Simulation summary

The (010) face of V4Cr3 (Cm, No. 8) (7.2 Å thick layer) was studied in SevenNet-l3i5 (machine-learned potential), where its surface energy γ equals 3.1 J/m2. Within r²SCAN+D4, the (10-10) face of AlSiO3 (P-31m, No. 162) (16.4 Å thick layer) is found to have an ionization potential of 6.1 eV. Within hybrid DFT (HSE06), the (001) face of CaRuO3 (Pnma, No. 62) (10.6 Å thick layer) is found to have a net spin moment of 0.4 μB per atom. Within PBEsol+SOC, the (010) face of PuNiC2 (Amm2, No. 38) (6.8 Å thick layer) is found to have a net spin moment of 1.2 μB per atom. Within r²SCAN+D3(BJ), NiSe (R-3m, No. 166) is found to have a lattice parameter a of 3.670 angstrom and a c of 18.10 angstrom. Li3OsO4 (C2/m, No. 12) was studied in hybrid DFT (HSE06) (remark: not the ground state), where its net spin moment equals 0.4 μB per atom. The (101) surface of Sr2BiF2 (I4/mmm) (7.8 Å film) was studied in PET-MAD-S 1.6 (machine-learned potential), where its surface energy γ equals 0.7 J/m2. Within hybrid DFT (HSE06), the (100) face of NbNi2Si2 (I4/mmm, No. 139) (3.6 Å thick layer) is found to have a calculated VBM–CBM gap of 0.0 eV. Within DFT-PBEsol, the (110) face of ordered TiIn0.5Ga0.5 (P4/mmm, No. 123) (4.1 Å thick layer) is found to have a surface energy γ of 1.6 J/m2. Co2CdSi (Cmmm, No. 65) was studied in r²SCAN+rVV10, where its calculated VBM–CBM gap equals 0.0 eV. Neutral Au_{Zn} in Au2AgZn (P4/mmm, No. 123) (supercell size: 32 atoms, reference: pure elements) was studied in DFT-PBEsol, where its defect formation energy equals 0.7 eV. Al_{In} in InNbO4 (P2/c, No. 13) (25% Al-doped) was studied in r²SCAN+D3(BJ), where its calculated largest energy gap near the Fermi level equals 3.814 eV and its calculated HOMO-LUMO energy gap ΔE_HL equals 3.814 eV. Ni2V2O7 (C2/m) was studied in DFT (r2SCAN), where its lattice parameter a equals 6.213 angstrom, its b-axis lattice constant equals 8.528 angstrom, its c equals 4.929 angstrom, its theoretical density equals 4.291 g/cm3, its average nearest-neighbor distance equals 1.779 angstrom and its lattice angle β of the conventional cell equals 101.0 °. ordered Mg0.5Zn0.5Te0.125S0.125Se0.75 (Cm, No. 8) was studied in hybrid DFT (HSE06), where its calculated VBM–CBM gap equals 2.4 eV. The (10-10) face of AuRhO2 (P63/mmc, No. 194) (13.3 Å thick layer) was studied in hybrid DFT (HSE06), where its calculated minimum vertical band gap equals 1.254 eV. Sc8C4Sb2AsP (Imm2, No. 44) was studied in vdW-DF-cx, where its DOS near E_F (about ±0.4 eV) equals 0.286 states/eV per atom. Within DFT-PBEsol, a (0001)-oriented film of Zr3In (thickness ≈ 10 Å, Pb substituted for the outermost In) is found to have an E_vac − E_F of 4.2 eV. RuRhPt6 (P4/mmm) was studied in DFT-PBEsol, where its DOS near E_F (about ±0.4 eV) equals 1.464 states/eV per atom. Within GW (G₀W₀@PBEsol), the (010) face of In2GaP2Sb (Cm, No. 8) (6.3 Å thick layer) is found to have a calculated VBM–CBM gap of 1.2 eV. Within r²SCAN+rVV10, CrRu3Al2 (Cmmm) is found to have a DOS near E_F (about ±0.4 eV) of 0.630 states/eV per atom, a spin polarisation in the vicinity of the Fermi level of 45.85 % and a highest spin moment of any atom of 1.710 μ_B. Neutral V_{Si} in Han purple (BaCuSi2O6) (I4/mmm, No. 139) (supercell size: 40 atoms, reference: pure elements) was studied in DFT (r2SCAN), where its defect formation energy equals 12.8 eV. Within hybrid DFT (HSE06), Ta2V2GaGe (C2/m, No. 12) is found to have a calculated VBM–CBM gap of 0.0 eV. Within hybrid DFT (HSE06), Al substituting for Ge in Cs2GeF2Cl4 (I4/mmm) (1 in 4) (remark: doubtful) is found to have a net spin magnetic moment per cell of 0.998 μ_B. Within DFT-PBEsol, As_{N} in Ca3ZnN (Pm-3m, No. 221) (sublattice concentration 1/8) (remark: doubtful) is found to have a substitution energy of 1.2 eV.